TiNbO4 [C2/m] was studied in r2SCAN+U, where its field gradient Vzz (Ti) equals 7.94 ×10²¹ V/m², its field gradient's asymmetry (Ti) equals 0.26, its quadrupole coupling size (Ti) equals 47.4 MHz, its highest NQR line (Ti) equals 10.1 MHz, its field gradient Vzz (Nb) equals 2.74 ×10²¹ V/m² and its field gradient's asymmetry (Nb) equals 0.89.

Within r2SCAN+rVV10, Nb$_{3}$WTe$_{7}$Se [R3m, No. 160] is found to have a nearest neighbours (W–Se) of 2.60 Å, a nearest neighbours (W–Te) of 2.75 Å and a nearest neighbours (Nb–Te) of 2.79 Å.